Relaxed structures from a DFT study of interstitial H in amorphous In-Hf oxide (In:Hf = 5:1)

They can include metastable forms and reference structures, such as a clean host or a free molecule. Learned potentials proposed many of the starting structures, and made any amorphous part.

A periodic cell (HHf10In50O95, charge +1), relaxed in r2SCAN:
156
Lattice="12.6233 0 0 0 12.6233 0 0 0 12.6233" pbc="T T T"
O 11.807 7.293 0.038
O 2.932 0.163 0.085
O 9.912 5.346 0.235
O 3.355 7.107 0.161
In 7.468 8.965 0.159
O 2.363 4.152 0.266
O 3.911 10.127 0.286
O 10.761 10.24 0.425
In 7.855 5.741 0.477
In 1.314 6.992 0.494
In 11.55 12.271 0.461
In 10.163 3.037 0.572
In 3.08 2.225 0.685
Hf 6.207 3.062 0.859
In 2.063 10.927 0.966
In 7.738 12.267 0.97
In 0.535 3.872 1.224
O 9.002 7.882 1.198
O 1.076 1.851 1.278
O 8.278 3.346 1.331
O 5.841 5.091 1.264
O 1.07 9.01 1.291
In 4.677 6.715 1.647
O 5.667 11.908 1.643
O 6.048 8.339 1.656
O 10.799 1.148 1.762
O 4.725 1.944 1.832
O 8.24 10.449 1.863
O 0.385 11.634 2.045
In 10.516 6.185 2.083
O 11.277 4.003 2.232
O 0.997 5.764 2.17
Hf 9.993 9.344 2.216
In 5.06 10.055 2.526
O 8.316 5.865 2.614
O 11.318 7.892 2.946
O 7.912 0.335 3.004
In 0.474 0.799 3.045
O 3.036 10.62 2.959
O 6.472 2.965 3.127
In 5.689 0.869 3.324
O 3.521 7.182 3.314
In 0.441 9.466 3.252
H 3.01 11.527 3.336
In 8.279 3.961 3.453
O 11.112 10.439 3.546
In 9.904 0.717 3.65
In 7.382 7.418 3.681
O 0.652 2.75 3.941
O 3.099 4.138 3.965
Hf 1.994 5.905 3.986
O 8.728 9.004 4.004
O 2.338 0.532 4.059
In 7.806 10.971 4.053
O 10.463 5.558 4.237
O 5.777 8.84 4.216
O 5.733 11.559 4.182
Hf 11.578 3.865 4.349
O 5.809 5.977 4.306
O 9.719 2.692 4.363
In 5.217 3.982 4.478
O 11.754 0.376 4.708
O 1.052 7.831 4.657
O 4.501 1.981 4.906
Hf 2.394 2.442 4.973
O 0.393 5.175 4.959
In 11.693 7.028 5.127
Hf 4.598 7.391 5.135
O 9.434 11.871 5.135
O 0.762 10.407 5.168
O 7.562 4.085 5.457
Hf 11.207 10.85 5.618
O 3.021 6.246 5.72
In 2.038 11.944 5.824
O 7.737 6.996 5.857
O 10.926 8.796 5.925
O 7.427 10.459 6.144
In 5.373 10.729 6.085
O 11.419 3.292 6.299
In 8.706 8.787 6.33
O 4.084 9.074 6.288
O 7.3 1.138 6.416
O 1.424 1.202 6.457
In 8.854 2.691 6.457
In 1.819 8.809 6.515
O 4.04 12.324 6.534
O 5.27 4.021 6.739
In 11.839 1.219 6.785
In 5.387 1.693 6.803
O 2.271 3.521 6.797
Hf 6.917 5.445 6.9
O 11.844 6.224 7.114
O 5.211 6.647 7.053
O 12.206 11.786 7.181
In 8.456 12.127 7.284
O 9.834 10.448 7.375
O 9.833 1.162 7.46
In 0.212 4.372 7.507
In 3.497 5.216 7.583
O 2.361 10.711 7.59
O 8.716 4.384 7.797
O 2.643 7.563 8.041
O 9.26 7.69 8.121
O 0.348 8.96 8.07
O 5.851 11.534 8.091
In 10.243 5.805 8.322
O 4.088 1.488 8.391
In 2.03 1.943 8.385
In 4.612 8.272 8.406
In 10.95 8.88 8.427
O 12.598 2.263 8.522
Hf 3.907 11.847 8.674
O 1.686 5.176 8.795
O 6.634 8.765 8.778
In 0.601 10.936 8.819
O 6.86 5.696 9.025
In 1.064 7.222 9.401
O 1.922 12.479 9.397
O 6.943 2.318 9.504
O 11.543 4.563 9.471
O 8.316 11.943 9.532
O 4.174 4.36 9.693
O 4.239 10.059 9.733
O 11.571 7.302 9.823
In 7.943 7.477 9.829
In 6.601 10.567 9.803
In 8.133 4.069 9.912
O 11.496 10.256 10.051
In 4.927 2.271 10.171
O 4.342 7.227 10.217
In 11.531 2.614 10.284
O 9.341 5.85 10.313
O 4.816 0.084 10.409
O 2.168 2.368 10.482
In 8.094 1.066 10.764
In 2.302 4.443 10.803
In 5.513 5.644 10.761
O 8.576 9.195 10.902
In 9.694 10.898 10.865
O 9.492 2.668 10.961
O 1.498 8.647 10.954
In 1.391 0.54 11.308
Hf 11.287 5.816 11.294
O 0.877 5.907 11.27
O 11.971 0.905 11.374
In 3.554 8.737 11.395
O 6.949 4.326 11.67
O 6.911 7.111 11.748
In 12.346 9.275 11.938
O 6.667 10.801 11.909
O 0.652 11.248 11.993
O 4.694 2.908 12.081
O 11.865 3.817 12.091
O 9.346 12.48 12.158
In 4.881 11.984 12.329
O 6.884 1.245 12.51

A periodic cell (HHf10In50O95, charge +1), relaxed in HSE06:
156
Lattice="12.6233 0 0 0 12.6233 0 0 0 12.6233" pbc="T T T"
O 2.899 0.207 0.088
O 3.297 7.147 0.142
In 7.417 8.993 0.12
O 2.366 4.135 0.224
O 3.804 10.19 0.186
O 9.92 5.395 0.27
O 10.752 10.243 0.413
In 7.862 5.792 0.491
In 1.278 7.025 0.474
In 11.525 12.286 0.461
In 10.157 3.051 0.594
In 3.092 2.24 0.7
Hf 6.219 3.096 0.856
In 2.016 10.95 0.963
In 7.727 12.28 0.972
In 0.546 3.906 1.196
O 8.897 7.901 1.188
O 5.861 5.153 1.292
O 1.051 9.03 1.311
O 1.116 1.929 1.383
O 8.288 3.399 1.353
O 5.867 8.492 1.453
In 4.673 6.782 1.559
O 5.65 11.922 1.62
O 10.722 1.16 1.732
O 4.739 1.968 1.837
O 8.261 10.487 1.885
O 0.354 11.709 1.999
O 1.041 5.776 2.138
In 10.491 6.113 2.156
Hf 9.975 9.311 2.184
O 11.307 4.007 2.252
In 5.064 10.08 2.539
O 8.311 5.859 2.661
O 11.283 7.842 2.912
O 3.049 10.638 2.92
O 7.881 0.345 3.014
In 0.496 0.807 3.068
O 6.463 2.987 3.135
In 5.693 0.856 3.301
O 3.611 7.069 3.318
In 0.427 9.4 3.261
H 3.008 11.529 3.323
In 8.268 3.939 3.481
O 11.148 10.376 3.521
In 9.89 0.723 3.636
In 7.464 7.344 3.829
O 0.643 2.713 4.037
O 3.091 4.1 3.987
Hf 2.012 5.882 3.974
O 8.744 8.994 4.012
In 7.818 10.953 4.04
O 2.34 0.507 4.083
O 5.825 8.705 4.121
O 5.739 11.509 4.167
O 10.446 5.537 4.284
O 9.725 2.679 4.365
Hf 11.58 3.845 4.375
In 5.185 3.949 4.475
O 5.903 5.891 4.575
O 1.063 7.814 4.649
O 11.745 0.357 4.688
O 4.521 1.944 4.905
O 0.383 5.187 4.903
Hf 2.396 2.412 5.006
In 11.701 6.998 5.147
O 0.791 10.39 5.147
O 9.445 11.846 5.082
Hf 4.616 7.358 5.15
O 7.614 4.046 5.491
Hf 11.222 10.841 5.576
O 3.019 6.229 5.718
In 2.051 11.926 5.827
O 7.805 7.004 5.937
O 10.946 8.778 5.919
O 7.434 10.461 6.136
In 5.39 10.749 6.111
O 4.132 9.071 6.249
O 11.44 3.272 6.319
In 8.739 8.813 6.352
O 7.308 1.133 6.478
O 1.435 1.17 6.484
In 8.872 2.683 6.488
In 1.831 8.811 6.506
O 4.051 12.317 6.542
O 5.263 3.979 6.739
In 11.857 1.205 6.776
In 5.393 1.689 6.808
O 2.256 3.501 6.822
Hf 6.898 5.422 6.871
O 11.826 6.164 7.104
O 5.186 6.628 7.098
O 12.215 11.774 7.148
O 9.851 10.453 7.343
In 8.48 12.126 7.278
O 9.857 1.136 7.418
In 0.189 4.342 7.572
In 3.494 5.19 7.57
O 2.369 10.703 7.57
O 8.723 4.376 7.824
O 2.639 7.597 8.032
O 0.35 8.968 8.049
O 9.282 7.717 8.147
O 5.85 11.528 8.107
In 10.233 5.812 8.331
O 4.094 1.492 8.392
In 2.029 1.927 8.393
In 4.612 8.264 8.413
In 10.969 8.883 8.419
O 12.591 2.242 8.54
Hf 3.912 11.845 8.684
O 1.697 5.193 8.786
O 6.625 8.764 8.787
In 0.602 10.934 8.778
O 6.873 5.695 9.017
In 1.068 7.225 9.391
O 1.908 12.46 9.387
O 11.534 4.553 9.478
O 8.324 11.957 9.522
O 6.946 2.33 9.556
O 4.174 4.364 9.702
O 4.233 10.055 9.709
O 11.582 7.277 9.773
In 7.944 7.482 9.82
In 6.619 10.563 9.796
In 8.136 4.078 9.931
O 11.479 10.267 10.025
In 4.927 2.277 10.174
O 4.343 7.238 10.227
In 11.535 2.622 10.309
O 9.346 5.859 10.32
O 4.776 0.101 10.418
O 2.147 2.373 10.463
In 5.531 5.658 10.723
In 8.102 1.072 10.78
In 2.303 4.446 10.788
O 1.474 8.653 10.926
O 8.534 9.227 10.879
In 9.684 10.898 10.851
O 9.498 2.671 10.965
In 1.395 0.534 11.287
Hf 11.29 5.838 11.292
O 0.869 5.898 11.264
O 12.001 0.949 11.425
In 3.519 8.752 11.366
O 6.951 4.365 11.685
O 6.919 7.117 11.725
In 12.341 9.315 11.908
O 6.648 10.842 11.886
O 0.63 11.26 11.976
O 4.714 2.898 12.086
O 11.837 3.838 12.112
O 9.333 12.46 12.141
In 4.835 11.973 12.319
O 6.945 1.294 12.544
O 11.814 7.357 12.589

A periodic cell (HHf10In50O95, charge -1), relaxed in r2SCAN:
156
Lattice="12.6233 0 0 0 12.6233 0 0 0 12.6233" pbc="T T T"
O 3.008 0.116 0.079
O 11.848 7.264 0.059
O 9.94 5.306 0.224
O 3.413 7.077 0.243
In 7.549 8.876 0.159
O 2.405 4.146 0.266
O 3.956 10.061 0.303
In 7.864 5.59 0.454
In 1.37 6.973 0.52
O 10.824 10.261 0.493
In 11.602 12.277 0.487
In 3.118 2.211 0.595
In 10.194 3.027 0.59
O 5.677 5.019 0.807
Hf 6.19 2.925 0.925
In 7.749 12.197 1.021
In 2.138 10.947 1.103
O 1.131 1.82 1.217
In 0.564 3.84 1.237
O 8.279 3.243 1.34
O 9.097 7.83 1.322
O 1.11 9.008 1.339
O 6.113 8.132 1.682
O 8.189 10.297 1.664
O 5.706 11.738 1.721
O 10.964 1.187 1.801
In 4.689 6.492 1.792
O 4.66 1.79 1.885
In 10.495 6.245 2.054
O 0.415 11.621 2.136
O 11.291 4.001 2.221
O 0.968 5.735 2.165
Hf 9.932 9.423 2.273
In 4.954 9.8 2.312
O 8.265 5.809 2.558
O 3.325 10.965 2.894
O 8.219 0.144 2.952
In 0.513 0.844 3.02
O 6.301 3.338 2.974
O 11.296 7.954 2.984
In 4.437 0.214 3.217
O 3.347 7.253 3.199
In 0.34 9.449 3.26
In 8.207 3.949 3.471
In 7.383 7.483 3.563
O 11.035 10.532 3.58
In 10.022 0.693 3.694
O 0.643 2.768 3.897
O 5.645 6.146 3.9
O 2.438 0.686 4.028
O 3.079 4.218 3.993
Hf 1.929 5.956 3.985
O 8.641 9.165 3.998
O 10.448 5.562 4.182
O 5.789 9.038 4.189
In 7.715 11.147 4.2
Hf 11.56 3.865 4.331
O 9.674 2.703 4.382
In 5.23 4.046 4.591
O 5.801 12.034 4.591
O 11.827 0.393 4.74
O 0.928 7.796 4.668
Hf 2.386 2.578 5.049
O 0.37 5.146 4.964
Hf 4.485 7.52 5.013
O 4.4 2.134 5.143
In 11.613 7.017 5.14
O 0.653 10.406 5.15
O 9.454 11.929 5.301
O 3.494 9.22 5.408
O 7.417 4.123 5.474
O 3.019 6.316 5.708
O 7.896 6.954 5.661
Hf 11.168 10.835 5.67
In 1.982 11.882 5.7
O 10.862 8.796 5.923
In 5.237 10.446 5.913
O 7.353 10.437 6.22
O 11.426 3.279 6.288
In 8.662 8.799 6.31
O 1.441 1.164 6.423
In 5.431 0.956 6.547
O 7.431 1.162 6.478
In 8.835 2.723 6.483
In 1.776 8.757 6.496
O 3.908 12.099 6.45
O 5.168 4.597 6.711
In 11.847 1.218 6.811
O 5.484 7.222 6.793
O 2.197 3.57 6.869
Hf 6.915 5.635 6.911
O 11.831 6.189 7.101
O 12.164 11.779 7.224
In 8.504 12.158 7.369
In 0.187 4.339 7.547
H 4.625 9.816 7.524
O 9.811 10.415 7.456
O 9.878 1.24 7.572
In 3.399 5.339 7.602
O 2.267 10.641 7.591
O 8.712 4.436 7.763
O 5.885 11.847 8.03
O 2.778 7.555 8.057
O 9.218 7.662 8.105
O 0.319 8.874 8.071
O 4.119 1.367 8.284
In 10.256 5.811 8.339
In 2.096 1.866 8.363
O 0.044 2.246 8.53
In 4.787 8.266 8.543
In 10.902 8.868 8.504
Hf 3.872 11.681 8.598
O 1.656 5.226 8.828
In 0.574 10.899 8.822
O 6.825 5.792 9.009
O 6.74 8.917 9.035
In 1.09 7.243 9.418
O 1.973 12.412 9.394
O 7.029 2.266 9.523
O 11.556 4.521 9.47
O 8.377 11.946 9.608
In 8.149 4.056 9.845
O 4.195 4.325 9.756
O 11.578 7.256 9.819
In 6.503 10.827 9.792
In 7.983 7.486 9.899
O 4.229 10.072 9.87
In 4.981 2.175 10.055
O 11.534 10.244 10.105
In 11.572 2.566 10.29
O 9.366 5.808 10.306
O 4.423 7.167 10.283
O 4.927 12.602 10.394
O 2.191 2.321 10.482
In 8.157 1.079 10.845
In 2.308 4.407 10.796
O 9.555 2.662 10.988
In 5.508 5.54 10.973
O 1.523 8.619 10.991
In 9.686 10.849 10.962
O 8.9 8.992 11.083
In 1.452 0.466 11.305
O 12.031 0.841 11.345
Hf 11.32 5.785 11.304
O 0.903 5.889 11.29
In 3.587 8.667 11.445
O 7.069 4.202 11.613
O 6.996 7.041 11.782
O 6.741 10.736 11.892
O 4.768 2.728 12.03
In 12.39 9.277 12.023
O 11.915 3.788 12.09
O 0.723 11.23 12.093
O 9.404 12.482 12.218
In 4.957 11.937 12.351
O 6.872 1.13 12.557

A periodic cell (HHf10In50O95, charge -1), relaxed in HSE06:
156
Lattice="12.6233 0 0 0 12.6233 0 0 0 12.6233" pbc="T T T"
O 2.988 0.12 0.099
In 7.55 8.868 0.143
O 2.42 4.119 0.241
O 9.939 5.337 0.237
O 3.417 7.086 0.238
O 3.921 10.05 0.299
In 7.847 5.574 0.454
In 1.372 7.006 0.479
O 10.845 10.278 0.484
In 11.599 12.297 0.5
In 3.121 2.204 0.628
In 10.193 3.05 0.624
O 5.728 4.986 0.913
Hf 6.189 2.914 0.974
In 7.742 12.182 1.004
In 2.11 10.948 1.115
In 0.576 3.877 1.209
O 1.152 1.882 1.295
O 8.28 3.318 1.348
O 9.102 7.833 1.308
O 1.101 9.024 1.37
O 8.21 10.287 1.596
O 6.101 8.143 1.671
O 5.697 11.728 1.68
O 10.906 1.22 1.774
In 4.699 6.498 1.763
O 4.646 1.798 1.938
O 1.028 5.752 2.112
In 10.431 6.226 2.096
O 0.398 11.701 2.09
O 11.318 4.029 2.231
Hf 9.934 9.414 2.244
In 4.951 9.804 2.297
O 8.241 5.84 2.569
O 8.247 0.093 2.931
O 3.331 10.968 2.868
In 0.538 0.863 3.048
O 6.333 3.273 3.042
O 11.278 7.915 2.975
In 4.438 0.187 3.202
O 3.37 7.236 3.186
In 0.331 9.39 3.28
In 8.196 3.994 3.5
In 7.361 7.504 3.574
O 11.075 10.483 3.564
In 10.011 0.723 3.681
O 5.654 6.136 3.928
O 0.637 2.754 3.969
O 3.071 4.21 4.019
Hf 1.935 5.952 3.954
O 8.624 9.188 3.967
O 2.458 0.676 4.055
O 10.396 5.542 4.21
O 5.773 9.028 4.174
In 7.723 11.156 4.214
Hf 11.552 3.861 4.34
O 9.646 2.712 4.392
In 5.223 4.039 4.599
O 5.796 11.994 4.552
O 11.808 0.399 4.717
O 0.923 7.8 4.673
O 0.332 5.191 4.875
Hf 4.48 7.518 5
Hf 2.388 2.567 5.082
In 11.605 6.992 5.137
O 0.671 10.422 5.134
O 4.4 2.159 5.217
O 9.464 11.922 5.278
O 3.502 9.224 5.413
O 7.413 4.139 5.503
Hf 11.179 10.83 5.637
O 2.995 6.333 5.691
O 7.883 6.988 5.668
In 2.008 11.876 5.712
O 10.865 8.781 5.907
In 5.242 10.445 5.903
O 7.355 10.438 6.221
O 11.469 3.272 6.291
In 8.674 8.809 6.306
O 1.449 1.143 6.447
O 7.409 1.144 6.508
In 8.794 2.719 6.488
In 1.787 8.758 6.49
O 3.934 12.094 6.463
In 5.415 0.969 6.6
O 5.143 4.632 6.712
In 11.848 1.221 6.796
O 5.47 7.236 6.788
O 2.159 3.569 6.886
Hf 6.899 5.658 6.905
O 11.814 6.135 7.083
O 12.146 11.785 7.201
O 9.82 10.405 7.432
In 8.534 12.157 7.358
O 9.873 1.239 7.513
H 4.631 9.826 7.521
In 0.168 4.311 7.607
In 3.357 5.351 7.554
O 2.267 10.648 7.58
O 8.713 4.42 7.785
O 2.769 7.554 8.048
O 9.236 7.666 8.104
O 0.331 8.879 8.062
O 5.877 11.842 8.073
O 4.109 1.373 8.316
In 10.254 5.806 8.34
In 2.083 1.853 8.38
O 0.024 2.22 8.548
In 4.781 8.277 8.529
In 10.921 8.859 8.478
Hf 3.878 11.68 8.621
O 1.67 5.23 8.832
In 0.562 10.912 8.776
O 6.838 5.815 8.994
O 6.734 8.898 9.042
In 1.098 7.238 9.421
O 1.952 12.397 9.391
O 11.549 4.507 9.481
O 7.033 2.261 9.563
O 8.39 11.945 9.596
O 4.208 4.294 9.793
O 11.592 7.234 9.775
In 6.531 10.804 9.781
In 8.18 4.038 9.86
In 8.006 7.495 9.896
O 4.222 10.066 9.874
In 4.991 2.169 10.093
O 11.538 10.242 10.075
In 11.592 2.567 10.328
O 9.374 5.811 10.299
O 4.424 7.18 10.26
O 4.877 12.61 10.416
O 2.151 2.319 10.475
In 2.327 4.396 10.797
In 5.555 5.568 10.845
In 8.174 1.071 10.857
In 9.704 10.847 10.943
O 9.566 2.654 10.986
O 1.533 8.568 11.022
O 8.884 9.016 11.068
In 1.468 0.446 11.299
Hf 11.328 5.802 11.306
O 0.903 5.857 11.289
O 12.065 0.858 11.39
In 3.594 8.66 11.438
O 7.044 4.252 11.578
O 7.006 7.041 11.776
O 6.706 10.723 11.866
In 12.4 9.306 12.007
O 4.785 2.67 12.077
O 11.892 3.799 12.109
O 0.74 11.216 12.077
O 9.404 12.457 12.192
In 4.914 11.886 12.332
O 6.946 1.166 12.591
O 11.873 7.314 12.615

A periodic cell (HHf10In50O95, charge -1), relaxed in r2SCAN:
156
Lattice="12.6233 0 0 0 12.6233 0 0 0 12.6233" pbc="T T T"
O 3.049 0.121 0.124
O 11.873 7.23 0.128
In 7.624 8.935 0.123
In 11.258 12.339 0.141
O 9.928 5.386 0.17
O 2.296 4.168 0.252
H 9.844 1.511 0.419
In 10.053 3.214 0.395
O 3.385 7.129 0.352
O 3.979 10.105 0.436
In 7.858 5.692 0.529
In 3.112 2.264 0.569
In 1.356 6.919 0.598
O 10.9 10.275 0.667
O 5.614 5.12 0.833
O 1.063 1.739 0.901
Hf 6.191 3.025 0.884
In 7.824 12.22 0.955
In 0.473 3.776 1.222
O 8.178 3.54 1.303
O 9.163 7.874 1.302
In 2.219 10.974 1.254
O 1.159 8.998 1.37
O 6.171 8.181 1.737
O 8.183 10.326 1.669
O 5.795 11.859 1.724
O 4.69 1.884 1.796
In 4.69 6.601 1.886
O 11.261 0.599 2
In 10.596 6.28 2.002
O 11.191 3.958 2.142
O 0.891 5.696 2.275
Hf 9.953 9.46 2.282
In 5.142 9.923 2.366
O 8.369 5.895 2.641
In 0.536 0.776 2.784
O 8.314 0.127 2.927
O 1.049 11.389 2.907
O 6.313 3.323 2.979
O 11.289 7.977 3.056
In 4.635 0.435 3.24
O 3.614 11.097 3.178
O 3.318 7.28 3.32
In 0.404 9.348 3.317
In 8.223 3.972 3.437
O 0.588 2.736 3.573
In 7.431 7.54 3.615
O 11.164 10.488 3.608
In 10.104 0.647 3.72
O 2.519 0.97 3.721
O 3.157 4.273 3.931
O 5.691 6.189 3.937
O 8.675 9.216 4.022
O 10.7 5.583 4.149
Hf 1.919 5.941 4.073
In 7.792 11.167 4.218
O 9.704 2.68 4.306
Hf 11.595 3.821 4.287
O 5.812 9.077 4.267
In 5.249 4.042 4.589
O 5.926 12.163 4.653
O 11.888 0.321 4.788
O 0.855 7.691 4.782
Hf 2.269 2.695 4.95
In 2.175 11.849 4.956
O 4.361 2.144 5.084
O 0.696 4.679 5.14
Hf 4.524 7.5 5.093
In 11.43 7.216 5.183
O 0.78 10.309 5.33
O 7.467 4.128 5.436
O 9.523 11.867 5.385
Hf 11.364 10.919 5.585
O 7.965 6.989 5.684
O 3.641 9.204 5.708
O 3.046 6.314 5.782
In 5.262 10.536 5.901
O 10.739 8.99 6.128
O 1.451 1.131 6.215
O 11.356 3.255 6.233
O 7.403 10.503 6.247
O 3.745 12.045 6.325
In 5.333 0.936 6.491
In 8.833 2.709 6.451
In 8.553 8.832 6.522
O 7.351 1.177 6.606
In 1.82 8.774 6.607
O 5.214 4.631 6.681
In 11.888 1.191 6.781
O 5.557 7.276 6.846
O 2.333 3.496 6.912
Hf 6.959 5.641 6.905
O 11.75 6.184 6.979
In 0.233 4.365 7.401
O 12.008 11.733 7.353
In 8.542 12.187 7.351
O 9.896 1.241 7.531
O 8.665 4.423 7.728
In 3.43 5.26 7.665
O 2.348 10.454 7.877
O 5.58 11.431 7.882
O 2.857 7.523 8.14
O 9.222 7.581 8.12
O 0.33 8.808 8.09
O 4.092 1.26 8.242
In 2.066 1.778 8.236
O 9.537 10.354 8.158
In 10.243 5.732 8.294
O 0.07 2.296 8.427
In 10.941 8.784 8.513
Hf 3.705 11.679 8.632
In 4.806 8.154 8.654
O 1.598 5.254 8.772
In 0.549 10.878 8.863
O 6.803 5.829 8.987
O 6.738 8.893 8.952
O 11.596 4.55 9.39
O 6.834 2.359 9.534
In 1.146 7.285 9.485
O 8.011 12.122 9.462
O 1.856 12.451 9.464
O 4.132 4.406 9.732
In 8.009 4.115 9.802
O 11.61 7.252 9.824
O 4.251 9.982 9.833
In 6.361 10.777 9.783
In 7.984 7.467 9.915
In 4.811 2.199 10.033
In 11.482 2.59 10.136
O 11.611 10.233 10.203
O 9.375 5.793 10.271
In 9.545 10.836 10.3
O 2.302 2.296 10.42
O 4.428 7.183 10.45
O 4.884 12.571 10.374
O 9.449 2.727 10.669
In 2.203 4.38 10.738
In 8.053 1.157 10.768
O 1.518 8.76 11.023
O 8.888 9.034 11.018
O 11.956 0.814 11.076
In 5.406 5.519 11.152
Hf 11.328 5.809 11.254
O 0.953 5.97 11.271
In 1.383 0.547 11.414
In 3.561 8.715 11.549
O 7.047 4.278 11.652
O 7.01 7.092 11.816
O 6.651 10.71 11.882
O 9.286 12.241 11.886
O 4.737 2.861 11.994
O 11.912 3.844 11.966
In 12.403 9.358 12.134
O 0.638 11.414 12.437
In 4.978 11.996 12.374
O 6.917 1.204 12.57

A periodic cell (HHf10In50O95, charge -1), relaxed in HSE06:
156
Lattice="12.6233 0 0 0 12.6233 0 0 0 12.6233" pbc="T T T"
O 11.876 7.304 0.044
O 3.031 0.125 0.11
In 7.638 8.929 0.106
O 2.354 4.118 0.189
O 9.941 5.392 0.219
In 11.276 12.364 0.194
O 3.383 7.165 0.341
H 9.878 1.539 0.369
O 3.952 10.12 0.419
In 10.092 3.229 0.482
In 7.848 5.67 0.494
In 1.348 6.996 0.531
In 3.134 2.237 0.603
O 10.92 10.301 0.685
O 5.587 5.11 0.797
Hf 6.207 3.017 0.891
In 7.832 12.194 0.941
O 1.124 1.811 1.105
In 0.525 3.836 1.158
In 2.187 10.977 1.228
O 8.195 3.553 1.335
O 9.175 7.881 1.288
O 1.141 9.029 1.355
O 8.198 10.307 1.635
O 6.158 8.182 1.716
O 5.794 11.839 1.692
O 4.714 1.871 1.834
In 4.687 6.605 1.846
O 11.281 0.637 2.047
In 10.481 6.283 2.06
O 11.287 3.936 2.17
O 1.002 5.71 2.159
Hf 9.965 9.449 2.273
In 5.148 9.908 2.331
O 8.256 5.924 2.596
O 8.346 0.077 2.915
In 0.533 0.8 2.909
O 1.066 11.393 2.9
O 6.298 3.383 2.981
O 11.293 7.932 3.047
O 3.64 11.067 3.145
In 4.685 0.394 3.226
O 3.338 7.301 3.284
In 0.391 9.344 3.296
In 8.195 4.037 3.476
In 7.383 7.551 3.609
O 11.182 10.457 3.602
In 10.09 0.673 3.745
O 2.578 0.868 3.787
O 0.62 2.716 3.86
O 5.65 6.19 3.942
O 3.082 4.243 4.044
Hf 1.926 5.948 4.008
O 8.662 9.204 4.001
O 10.464 5.562 4.144
O 5.807 9.072 4.246
In 7.816 11.158 4.231
O 9.651 2.695 4.347
Hf 11.572 3.858 4.302
In 5.212 4.056 4.592
O 5.944 12.114 4.638
O 0.898 7.786 4.727
O 11.87 0.313 4.8
In 2.326 11.648 4.854
Hf 2.345 2.535 5.033
O 0.374 5.129 4.962
O 4.427 2.129 5.126
Hf 4.5 7.525 5.067
In 11.545 7.072 5.154
O 0.795 10.336 5.343
O 9.535 11.835 5.374
O 7.403 4.125 5.461
Hf 11.396 10.902 5.575
O 7.894 6.992 5.671
O 3.627 9.258 5.658
O 2.995 6.377 5.754
In 5.316 10.504 5.924
O 10.788 8.934 6.089
O 11.469 3.266 6.236
O 1.464 1.129 6.316
O 7.438 10.457 6.252
O 3.778 12.017 6.313
In 8.632 8.799 6.423
In 5.34 0.889 6.522
In 8.748 2.692 6.454
O 7.341 1.12 6.629
In 1.827 8.758 6.59
O 5.152 4.675 6.679
In 11.91 1.205 6.778
O 5.509 7.304 6.847
O 2.21 3.566 6.882
Hf 6.913 5.662 6.91
O 11.715 6.186 7.039
O 11.981 11.745 7.35
O 9.893 1.251 7.442
In 8.594 12.162 7.351
In 0.179 4.369 7.49
In 3.367 5.307 7.608
O 8.641 4.416 7.723
O 2.355 10.436 7.869
O 5.584 11.414 7.887
O 2.848 7.519 8.14
O 9.203 7.587 8.099
O 0.345 8.802 8.08
O 4.072 1.266 8.244
O 9.581 10.35 8.157
In 2.042 1.8 8.272
In 10.198 5.731 8.316
O 0.038 2.277 8.484
In 10.952 8.758 8.458
Hf 3.697 11.669 8.62
In 4.792 8.157 8.668
O 1.605 5.264 8.791
In 0.542 10.877 8.805
O 6.806 5.829 8.989
O 6.703 8.888 9.008
O 11.571 4.556 9.403
In 1.134 7.288 9.494
O 8.04 12.108 9.463
O 1.848 12.426 9.451
O 6.839 2.344 9.553
In 8.009 4.1 9.801
O 4.15 4.386 9.765
O 11.601 7.252 9.797
O 4.238 9.983 9.829
In 6.368 10.784 9.782
In 7.984 7.482 9.903
In 4.823 2.189 10.035
In 11.482 2.609 10.189
O 11.636 10.24 10.182
O 9.359 5.802 10.289
In 9.575 10.825 10.294
O 2.293 2.29 10.405
O 4.883 12.556 10.369
O 4.433 7.184 10.451
O 9.447 2.709 10.619
In 2.235 4.381 10.728
In 8.077 1.146 10.774
O 8.885 9.044 11.007
In 5.423 5.528 11.124
O 1.524 8.711 11.057
O 12.005 0.888 11.188
Hf 11.329 5.843 11.264
O 0.944 5.943 11.267
In 1.408 0.521 11.378
In 3.569 8.721 11.536
O 7.045 4.273 11.643
O 7.027 7.089 11.81
O 6.642 10.706 11.875
O 9.326 12.235 11.882
O 4.772 2.743 12.016
O 11.896 3.872 11.988
In 12.385 9.389 12.103
O 0.637 11.426 12.421
In 4.958 11.971 12.355
O 6.995 1.212 12.596
